r2SCANh predicts that Ag16Be7Ge8VS32 (I-4) has a crystal density of 4.47 g/cm3 and an E_compound − E_competing phases of 26 meV atom⁻¹.
r²SCAN gives Zr5Pb3Si (P63/mcm) a crystal density of 9.26 g/cm3, an E_compound − E_competing phases of -43 meV atom⁻¹, a cohesive energy (E_coh) of 5.19 eV per atom and a DOS(E_F) of 0.58 per eV per atom.
r2SCAN+rVV10 gives Mg4TiN4 (P-1) a crystal density of 3.14 g/cm3, an E_compound − E_competing phases of 43 meV atom⁻¹ and a cohesive energy (E_coh) of 4.70 eV per atom.
r2SCAN+rVV10 predicts that ScSb3Te6 (R-3m) has a crystal density of 6.03 g/cm3, an E_compound − E_competing phases of 8 meV atom⁻¹ and a cohesive energy (E_coh) of 3.21 eV per atom.
r²SCAN gives Ca3Ni4Sn4 (I-43m) a crystal density of 5.99 g/cm3, an E_compound − E_competing phases of 16 meV atom⁻¹, a cohesive energy (E_coh) of 3.90 eV per atom and a DOS(E_F) of 0.61 per eV per atom.
As measured, Sb2AsS2 (C2/m) has a density of 5.21 g/cm³ (pääkkönenite, X-ray density). r2SCAN+rVV10 gives Sb2AsS2 (C2/m) a crystal density of 5.17 g/cm3, an E_compound − E_competing phases of -9 meV atom⁻¹ and a cohesive energy (E_coh) of 3.17 eV per atom.
r2SCAN+rVV10 gives In2TeS2 (I41md) a crystal density of 4.52 g/cm3, an E_compound − E_competing phases of 36 meV atom⁻¹ and a cohesive energy (E_coh) of 3.39 eV per atom.
r²SCAN predicts that FeAlB (Cmcm) has a crystal density of 5.16 g/cm3, an E_compound − E_competing phases of 99 meV atom⁻¹, a cohesive energy (E_coh) of 5.00 eV per atom and a DOS(E_F) of 0.23 per eV per atom.
r2SCAN+rVV10 predicts that Cu2In2Se3S (C2) has a crystal density of 5.57 g/cm3, an E_compound − E_competing phases of 2 meV atom⁻¹ and a cohesive energy (E_coh) of 3.65 eV per atom.
r²SCAN gives Ir2ZnSi (P4/mmm) a crystal density of 14.87 g/cm3, an E_compound − E_competing phases of 45 meV atom⁻¹, a cohesive energy (E_coh) of 5.59 eV per atom and a DOS(E_F) of 0.32 per eV per atom.
In experiments on KTaO3 (Pm-3m), the density is 7.013 g/cm³ (perovskite type, X-ray cell volume). r2SCAN+rVV10 predicts that KTaO3 (Pm-3m) has a crystal density of 7.05 g/cm3, an E_compound − E_competing phases of -95 meV atom⁻¹ and a cohesive energy (E_coh) of 6.52 eV per atom.
r²SCAN predicts that Ti4TaC4 (C2/m) has a crystal density of 6.74 g/cm3, an E_compound − E_competing phases of 0 meV atom⁻¹, a cohesive energy (E_coh) of 7.30 eV per atom and a DOS(E_F) of 0.31 per eV per atom.
r2SCAN+rVV10 predicts that Zn4SeS3 (I-42m) has a crystal density of 4.51 g/cm3, an E_compound − E_competing phases of 6 meV atom⁻¹ and a cohesive energy (E_coh) of 3.25 eV per atom.
r²SCAN predicts that Fe7Al (I4/mmm) has a crystal density of 7.31 g/cm3, an E_compound − E_competing phases of 5 meV atom⁻¹, a cohesive energy (E_coh) of 4.63 eV per atom and a DOS(E_F) of 0.45 per eV per atom.
r²SCAN predicts that Cu9Au2Ge (P4/mmm) has a crystal density of 11.23 g/cm3, an E_compound − E_competing phases of 14 meV atom⁻¹, a cohesive energy (E_coh) of 3.82 eV per atom and a DOS(E_F) of 0.30 per eV per atom.
r²SCAN gives Sc7ZrW12O48 (P1) a crystal density of 4.45 g/cm3, an E_compound − E_competing phases of 25 meV atom⁻¹, a cohesive energy (E_coh) of 6.68 eV per atom and a DOS(E_F) of 0.22 per eV per atom.